Computed values

According to DFT (r2SCAN), an In atom (neighbours O at 2.08, 2.13, 2.14, 2.25, 2.27 and 2.36 Å; nearest metal Ga at 2.79 Å; 4.49 Å from the defect) at an O vacancy (charge +1; the missing O was bonded to 2 In and 2 Zn; nearest metals In at 1.9 Å, In at 2.2 Å, Zn at 2.4 Å, Zn at 3.1 Å and Zn at 3.6 Å) in underdense amorphous InGaZnO4 of density 5.53 g/cm³ (remark: a learned potential made the glass; this form is never the stable one in HSE06) has a s contribution to the local spin moment in the PAW sphere of 0.003 electrons, an on-site p spin magnetisation within the PAW radius of 0.000 electrons and a d contribution to the atomic spin moment inside the PAW sphere of 0.001 electrons.
At the HSE06 on r2SCAN geometries level, an In atom (neighbours O at 2.15, 2.15, 2.16, 2.19, 2.25 and 2.27 Å; nearest metal Ga at 3.24 Å; 3.62 Å from the defect) at an O vacancy holding one H (charge 0; as H on metal; the missing O was bonded to 3 In and 1 Ga; nearest metals In at 1.6 Å, Ga at 2.2 Å, In at 2.3 Å, In at 3.3 Å and Ga at 3.6 Å) in amorphous In-Ga mixed oxide with a molar In-to-Ga ratio of 1:1 (remark: a learned potential made the glass; this form is never the stable one in HSE06) shows a s contribution to the local spin moment in the PAW sphere of 0.001 electrons, an on-site p spin magnetisation within the PAW radius of 0.001 electrons and a d contribution to the atomic spin moment inside the PAW sphere of 0.001 electrons.
At the LAK on r2SCAN geometries level, an In atom (neighbours O at 2.06, 2.09, 2.16 and 2.24 Å; H at 2.25 Å; nearest metal Zn at 3.06 Å; 2.02 Å from the defect) at an O vacancy holding one H (charge 0; as H on metal; the missing O was bonded to 2 In and 1 Ga; nearest metals In at 1.7 Å, In at 2.0 Å, Ga at 2.2 Å, Zn at 3.4 Å and Zn at 3.5 Å) in amorphous multicomponent oxide with In, Ga and Zn cations in a mole ratio of 1:3:2 (remark: a learned potential made the glass; this form is never the stable one in HSE06) shows a s contribution to the local spin moment in the PAW sphere of 0.015 electrons, an on-site p spin magnetisation within the PAW radius of 0.021 electrons and a d contribution to the atomic spin moment inside the PAW sphere of 0.007 electrons.
According to HSE06 on r2SCAN geometries, a Zn atom (neighbours O at 1.96, 1.97, 1.98 and 1.99 Å; nearest metal Ga at 3.14 Å; 5.21 Å from the defect) at interstitial H (charge 0; as a hydroxyl; nearest metals Ga at 2.4 Å, Zn at 2.5 Å, Ga at 2.6 Å, Zn at 2.7 Å and Zn at 2.8 Å) in amorphous Ga-Zn mixed oxide with a molar Ga-to-Zn ratio of 1:2 (remark: a learned potential made the glass; this form is never the stable one in HSE06) has a s contribution to the local spin moment in the PAW sphere of 0.004 electrons, an on-site p spin magnetisation within the PAW radius of 0.003 electrons and a d contribution to the atomic spin moment inside the PAW sphere of 0.002 electrons.
At the HSE06 on r2SCAN geometries level, an In atom (neighbours O at 2.09, 2.10 and 2.13 Å; nearest metal Zn at 3.06 Å; 2.38 Å from the defect) with the most spin in its sphere at an O vacancy holding two H (charge +1; as one H on metal and a hydroxyl; the missing O was bonded to 2 In and 1 Ga; nearest metals Ga at 1.9 Å, In at 2.4 Å, In at 2.5 Å, Zn at 3.2 Å and Zn at 3.7 Å) in amorphous In-Ga-Zn oxide (In:Ga:Zn = 5:1:6) (remark: a learned potential made the glass; this form is never the stable one in HSE06) shows a s contribution to the local spin moment in the PAW sphere of 0.236 electrons, an on-site p spin magnetisation within the PAW radius of 0.108 electrons and a d contribution to the atomic spin moment inside the PAW sphere of -0.002 electrons.
At the HSE06 on r2SCAN geometries level, a Ga atom (neighbours O at 1.81, 1.83, 1.87 and 1.90 Å; nearest metal Zn at 3.05 Å; 4.19 Å from the defect) at an O vacancy (charge +1; the missing O was bonded to 2 Ga and 1 Zn; nearest metals Ga at 1.6 Å, Zn at 2.6 Å, Ga at 2.7 Å, Ga at 3.1 Å and Zn at 3.2 Å) in amorphous Ga-Zn oxide (Ga:Zn = 1:1) (remark: a learned potential made the glass; this form is never the stable one in HSE06) shows a s contribution to the local spin moment in the PAW sphere of 0.005 electrons, an on-site p spin magnetisation within the PAW radius of 0.006 electrons and a d contribution to the atomic spin moment inside the PAW sphere of 0.002 electrons.
At the HSE06 on r2SCAN geometries level, a Ga atom (neighbours O at 1.84, 1.85, 1.85 and 1.91 Å; nearest metal Ga at 2.91 Å; 6.9 Å from the defect) at an O vacancy holding one H (charge 0; as H on metal; the missing O was bonded to 3 Ga; nearest metals Ga at 1.8 Å, Ga at 1.8 Å, Ga at 1.9 Å, Ga at 3.1 Å and Ga at 3.7 Å) in non-crystalline Ga2O3 (remark: a learned potential made the glass; this form is never the stable one in HSE06) shows a s contribution to the local spin moment in the PAW sphere of 0.003 electrons, an on-site p spin magnetisation within the PAW radius of 0.003 electrons and a d contribution to the atomic spin moment inside the PAW sphere of 0.001 electrons.
According to DFT (r2SCAN), an O atom (neighbours In at 2.09 Å (which has 5 O), Ga at 2.11 Å (5 O), In at 2.28 Å (5 O), In at 2.31 Å (6 O); 2.58 Å from the defect) at an O vacancy (charge +1; the missing O was bonded to 3 In and 1 Ga; nearest metals In at 1.9 Å, In at 2.0 Å, Ga at 2.4 Å, In at 2.8 Å and Zn at 3.3 Å) in amorphous multicomponent oxide with In, Ga and Zn cations in a mole ratio of 2:1:1 (remark: a learned potential made the glass; it may ionize in a larger cell; this form is never the stable one in HSE06) has a s contribution to the local spin moment in the PAW sphere of 0.008 electrons and an on-site p spin magnetisation within the PAW radius of 0.044 electrons.
At the HSE06 on r2SCAN geometries level, an H atom (neighbours Zn at 1.72 Å (which has 4 O); nearest O at 2.31 and 2.35 Å) with the most spin in its sphere at interstitial H (charge 0; as H on metal; nearest metals Zn at 1.7 Å, Zn at 2.4 Å, In at 2.8 Å, In at 3.1 Å and Zn at 3.2 Å) in amorphous In-Zn mixed oxide with a molar In-to-Zn ratio of 2:1 (remark: a learned potential made the glass; the structure isn't a minimum in HSE06; this form is never the stable one in HSE06) shows a s contribution to the local spin moment in the PAW sphere of 0.269 electrons.
According to DFT (r2SCAN), an In atom (neighbours O at 2.08, 2.11, 2.18, 2.18 and 2.35 Å; H at 2.00 Å; nearest metal Ga at 3.08 Å; 2.0 Å from the defect) at an O vacancy holding two H (charge +1; as two H on metals; the missing O was bonded to 1 In and 3 Ga; nearest metals Ga at 2.1 Å, Ga at 2.3 Å, In at 2.3 Å, Ga at 2.9 Å and In at 3.6 Å) in amorphous In-Ga mixed oxide with a molar In-to-Ga ratio of 1:5 (remark: a learned potential made the glass; the structure isn't a minimum in HSE06; this form is never the stable one in HSE06) has a s contribution to the local spin moment in the PAW sphere of 0.001 electrons, an on-site p spin magnetisation within the PAW radius of 0.000 electrons and a d contribution to the atomic spin moment inside the PAW sphere of 0.001 electrons.
At the DFT (r2SCAN) level, an In atom (neighbours O at 2.09, 2.09, 2.14, 2.25 and 2.41 Å; nearest metal Ga at 3.13 Å; 4.89 Å from the defect) at an O vacancy (charge +1; the missing O was bonded to 3 Ga; nearest metals Ga at 1.8 Å, Ga at 2.0 Å, Ga at 2.2 Å, Zn at 2.9 Å and Ga at 2.9 Å) in amorphous multicomponent oxide with In, Ga and Zn cations in a mole ratio of 1:4:1 (remark: a learned potential made the glass; it may ionize in a larger cell; this form is never the stable one in HSE06) shows a s contribution to the local spin moment in the PAW sphere of 0.003 electrons, an on-site p spin magnetisation within the PAW radius of 0.000 electrons and a d contribution to the atomic spin moment inside the PAW sphere of 0.000 electrons.
According to LAK on r2SCAN geometries, a Ga atom (neighbours O at 1.88, 1.90 and 1.90 Å; H at 2.13 Å; nearest metal Zn at 2.72 Å; 1.7 Å from the defect) with the most spin in its sphere at an O vacancy holding one H (charge 0; as H on metal; the missing O was bonded to 1 Ga and 2 Zn; nearest metals Ga at 1.7 Å, Zn at 1.8 Å, Zn at 2.2 Å, Zn at 2.6 Å and Ga at 3.2 Å) in amorphous multicomponent oxide with In, Ga and Zn cations in a mole ratio of 1:3:6 (remark: a learned potential made the glass; this form is never the stable one in HSE06) has a s contribution to the local spin moment in the PAW sphere of 0.122 electrons, an on-site p spin magnetisation within the PAW radius of 0.107 electrons and a d contribution to the atomic spin moment inside the PAW sphere of 0.002 electrons.
At the LAK on r2SCAN geometries level, an In atom (neighbours O at 2.09, 2.18, 2.22, 2.22, 2.22 and 2.41 Å; nearest metal Ga at 3.26 Å; 6.27 Å from the defect) at an O vacancy holding one H (charge 0; as H on metal; the missing O was bonded to 1 In, 1 Ga and 1 Zn; nearest metals Zn at 1.9 Å, Ga at 1.9 Å, In at 2.2 Å, Ga at 3.3 Å and Ga at 3.8 Å) in amorphous In-Ga-Zn oxide (In:Ga:Zn = 3:2:1) (remark: a learned potential made the glass; this form is never the stable one in HSE06) shows a s contribution to the local spin moment in the PAW sphere of 0.003 electrons, an on-site p spin magnetisation within the PAW radius of 0.002 electrons and a d contribution to the atomic spin moment inside the PAW sphere of 0.001 electrons.
At the HSE06 on r2SCAN geometries level, an O atom (neighbours Ga at 1.87 Å (which has 3 O), Zn at 2.01 Å (4 O), In at 2.22 Å (5 O), Ga at 2.23 Å (5 O); 2.87 Å from the defect) at an O vacancy (charge +1; the missing O was bonded to 2 Ga and 1 Zn; nearest metals Ga at 1.7 Å, Zn at 2.0 Å, Ga at 2.3 Å, Zn at 3.0 Å and In at 3.1 Å) in amorphous multicomponent oxide with In, Ga and Zn cations in a mole ratio of 2:1:2 (remark: a learned potential made the glass; it may ionize in a larger cell; this form is never the stable one in HSE06) shows a s contribution to the local spin moment in the PAW sphere of 0.009 electrons and an on-site p spin magnetisation within the PAW radius of 0.043 electrons.
According to LAK on r2SCAN geometries, a Ga atom (neighbours O at 1.90, 1.91 and 1.94 Å; H at 1.88 Å; nearest metal Zn at 2.77 Å; 1.88 Å from the defect) with the most spin in its sphere at an O vacancy holding one H (charge 0; as H on metal; the missing O was bonded to 3 Ga; nearest metals Ga at 1.8 Å, Ga at 1.9 Å, Ga at 2.8 Å, Ga at 2.9 Å and Zn at 3.4 Å) in amorphous Ga-Zn oxide (Ga:Zn = 5:1) (remark: a learned potential made the glass; the structure isn't a minimum in HSE06; this form is never the stable one in HSE06) has a s contribution to the local spin moment in the PAW sphere of 0.098 electrons, an on-site p spin magnetisation within the PAW radius of 0.082 electrons and a d contribution to the atomic spin moment inside the PAW sphere of 0.006 electrons.
According to LAK on r2SCAN geometries, a Zn atom (neighbours O at 1.88, 1.92, 1.99 and 2.20 Å; nearest metal Zn at 2.62 Å; 4.67 Å from the defect) at an O vacancy (charge +1; the missing O was bonded to 5 Zn; nearest metals Zn at 2.2 Å, Zn at 2.2 Å, Zn at 2.3 Å, Zn at 2.4 Å and Zn at 2.7 Å) in amorphous Ga-Zn oxide (Ga:Zn = 1:5) (remark: a learned potential made the glass; it may ionize in a larger cell; this form is never the stable one in HSE06) has a s contribution to the local spin moment in the PAW sphere of 0.003 electrons, an on-site p spin magnetisation within the PAW radius of 0.003 electrons and a d contribution to the atomic spin moment inside the PAW sphere of 0.002 electrons.
At the HSE06 on r2SCAN geometries level, an O atom (neighbours Ga at 1.82 Å (which has 3 O), In at 2.10 Å (6 O), In at 2.28 Å (5 O); 3.13 Å from the defect) at an O vacancy (charge +1; the missing O was bonded to 2 In and 1 Ga; nearest metals Ga at 1.6 Å, In at 2.5 Å, In at 2.6 Å, Zn at 2.9 Å and Ga at 2.9 Å) in amorphous multicomponent oxide with In, Ga and Zn cations in a mole ratio of 2:3:1 (remark: a learned potential made the glass; this form is never the stable one in HSE06) shows a s contribution to the local spin moment in the PAW sphere of 0.007 electrons and an on-site p spin magnetisation within the PAW radius of 0.064 electrons.